First-principles data

Ca3VSe4 in #221 | PBEsol | transverse speed of sound in a polycrystal 2.937 km/s | elastic Debye temperature 339.2 K
LuTaO4 in Immm | MACE-MPA-0+D3(BJ) (machine-learned potential) | transverse speed of sound in a polycrystal 3.016 km/s | elastic Debye temperature 429.5 K
InAlAsSb in Pmm2 | PBE+D3(BJ) | transverse speed of sound in a polycrystal 2.390 km/s | elastic Debye temperature 258.7 K
GeScBiTe4 in #67 | PBEsol | transverse speed of sound in a polycrystal 1.971 km/s | elastic Debye temperature 208.9 K
Ta2VMn in #10 | PBE | transverse speed of sound in a polycrystal 2.416 km/s | elastic Debye temperature 325.4 K
In2AlN3 in #119 | LDA | transverse speed of sound in a polycrystal 3.268 km/s | elastic Debye temperature 458.5 K
InAl2P3 in #156 | PBEsol | transverse speed of sound in a polycrystal 3.497 km/s | elastic Debye temperature 414.1 K
In8P3As5 in #6, ordered Pm structure with 46% unlike-atom pairs | GFN1-xTB (tight binding) | transverse speed of sound in a polycrystal 1.832 km/s | elastic Debye temperature 203.6 K
CuPt-ordered GaAlAs2 in R3m | r2SCAN+D4 | transverse speed of sound in a polycrystal 3.204 km/s | elastic Debye temperature 374.6 K
Zn2PbBi in Pm | PBEsol | transverse speed of sound in a polycrystal 1.461 km/s | elastic Debye temperature 171.4 K
SnSi in #4 | PBEsol | transverse speed of sound in a polycrystal 2.258 km/s | elastic Debye temperature 261.4 K
ScAl3O6 in #155, ordered R32 structure with 50% unlike-atom pairs | SevenNet-0 (machine-learned potential) | transverse speed of sound in a polycrystal 5.218 km/s | elastic Debye temperature 816.9 K
InN in F-43m | PBE | transverse speed of sound in a polycrystal 2.802 km/s | elastic Debye temperature 369.4 K; vs experiment: InN (wurtzite, P63mc): Debye temperature 660 K (calorimetric, calorimetry)
NaSnS2 in #74 | SevenNet-l3i5 (machine-learned potential) | transverse speed of sound in a polycrystal 2.497 km/s | elastic Debye temperature 293.4 K
Ga2AlPAs2 in #119 | PBEsol | transverse speed of sound in a polycrystal 3.187 km/s | elastic Debye temperature 376.7 K
ScAlO3 in R-3, R3 order with 36% unlike pairs | SevenNet-0 (machine-learned potential) | transverse speed of sound in a polycrystal 4.661 km/s | elastic Debye temperature 712.9 K; vs experiment: ScAlO3 (Pnma): transverse speed of sound 4.86 km/s (polycrystal, bulk density 4.15 g/cm3)
BaSrZrTiO6 in P4/nmm | rigid-ion Morse (force field) | transverse speed of sound in a polycrystal 3.966 km/s | elastic Debye temperature 553.4 K
Mg4ZnO5 in C2/m | PBE | transverse speed of sound in a polycrystal 5.011 km/s | elastic Debye temperature 774.3 K
HfNb3N4 in #12 | PET-OMat-S (machine-learned potential) | transverse speed of sound in a polycrystal 4.077 km/s | elastic Debye temperature 605.9 K
La2FeCoO6 in #15 | PET-OMat-S (machine-learned potential) | transverse speed of sound in a polycrystal 3.050 km/s | elastic Debye temperature 445.0 K
GaAlPSb in #25 | LDA | transverse speed of sound in a polycrystal 2.986 km/s | elastic Debye temperature 344.0 K
Nb4CN3 in #31 | PET-MAD-S 1.6 (machine-learned potential) | transverse speed of sound in a polycrystal 4.777 km/s | elastic Debye temperature 710.3 K
YAl2InN4 in #10 | PBEsol | transverse speed of sound in a polycrystal 4.537 km/s | elastic Debye temperature 677.8 K
Al3P2As in #156 | PBEsol | transverse speed of sound in a polycrystal 3.932 km/s | elastic Debye temperature 468.1 K
GeSiO4 in #65 | PBE | transverse speed of sound in a polycrystal 5.574 km/s | elastic Debye temperature 886.3 K
NbTiSi2 in #47 | PBE | transverse speed of sound in a polycrystal 3.449 km/s | elastic Debye temperature 462.7 K
Si3P4 in P63 | PBE | transverse speed of sound in a polycrystal 3.852 km/s | elastic Debye temperature 459.3 K
Sc3Al2InN6 in #2, ordered P-1 structure with 43% unlike-atom pairs | PET-OMAD-S (machine-learned potential) | transverse speed of sound in a polycrystal 5.143 km/s | elastic Debye temperature 773.9 K
copper in #225 | PBE+D3(BJ) | transverse speed of sound in a polycrystal 2.551 km/s | elastic Debye temperature 377.1 K; vs experiment: transverse speed of sound 2320 m/s, or 2.32 km/s (A1 (fcc)), Debye temperature 310 K (fcc, X-ray diffraction)
Mg2CdZnO4 in #6 | PBEsol | transverse speed of sound in a polycrystal 2.749 km/s | elastic Debye temperature 393.4 K
WNb in Cmmm | PBEsol | transverse speed of sound in a polycrystal 2.513 km/s | elastic Debye temperature 330.5 K
manganese mononitride in #225 | PBEsol (remark: not the ground state) | transverse speed of sound in a polycrystal 4.784 km/s | elastic Debye temperature 781.5 K